SnO [Pmn21, orthorhombic], isolated sheet, 2 layers
functional: DFT-LDA
electron affinity: 3.39 eV
expt.: SnO (P4/nmm): electron affinity = 3.8 eV (printed film about 4 nm thick, UPS)

SiC [P-6m2], sheet, 4 layers
functional: DFT-LDA
remark: doubtful
electron affinity: 3.74 eV
expt.: SiC (4H, P63mc): electron affinity = 3.7 eV

Ge2BiSbTe5 [Cm, monoclinic], (010) face, 12.1 Å film
functional: LAK
electron affinity: 3.94 eV

GaAlN2 [P3m1, trigonal], (11-20) face, 7.9 Å film
functional: HSE06@PBE
electron affinity: 3.30 eV

Ge2Sb2Se5 [P-3m1, trigonal], isolated sheet, 1 layer
functional: HSE06@PBE
electron affinity: 4.50 eV

AlLaH6 [R-3m, rhombohedral], (11-20) face, 6.4 Å film
functional: DFT (PBEsol)
electron affinity: 2.99 eV

Sr2PH [P3m1, trigonal], (11-20) face, 4.4 Å film
functional: DFT (PBE)
electron affinity: 1.75 eV

GeSiO4 [Cmmm, orthorhombic], (100) face, 12.3 Å film
functional: DFT (r2SCAN)
electron affinity: 4.70 eV

zinc-blende HgTe, (110) face, 11.8 Å film
functional: DFT (PBEsol)
electron affinity: 4.64 eV
expt.: HgTe (F-43m): electron affinity = 5.5 eV

2H-GeC, (10-10) face, 16.9 Å film, hydrogen-capped
functional: PBE+D3(BJ)
electron affinity: 1.86 eV

SnZnCTe [R3m, rhombohedral], (11-20) face, 3.8 Å film
functional: DFT (PBEsol)
electron affinity: 3.77 eV

rock-salt RbBr, (110) face, 12.4 Å film
functional: DFT-LDA
electron affinity: 2.13 eV